Calculated properties

| Formula | Symmetry | Case | Method | Result |
|---|---|---|---|---|
| CuRhF6 | P-31c | - | r²SCAN+D3(BJ) | formation energy per atom -1.76 eV atom⁻¹ |
| Hg3Se2Te | Cc | (010) facet, 13.3 Å thick layer | HSE06 hybrid DFT | electron affinity 4.65 eV |